Calculated properties

HSE06+D3 run on lautite (CuAsS) in Pnma finished: theoretical least direct gap = 0.85 eV, density = 5.05 g/cm³; vs observed: CuAsS (lautite, Pna21): density 4.9 g/cm³
DD-r²SCANH with spin-orbit coupling run on Be3WN4 in No. 215 finished: excess of the least direct gap over the band gap by DD-r2SCANH = 0.08 eV
r2SCAN run on niobium diboride in No. 194 (remark: the magnetic order is undecided) finished: largest atomic moment = 0.27 μB, magnetisation = 0.26 T, size of the spin polarisation at Fermi level = 42 %, lead of parallel spins over the best other order = 3 meV per magnetic atom
r2SCAN run on AlSiS4 in No. 82 finished: density = 2.27 g/cm³, energy above competing phases = 198 meV/atom, cohesive energy = 4.05 eV/atom, states at Fermi level = 0.52 per eV per atom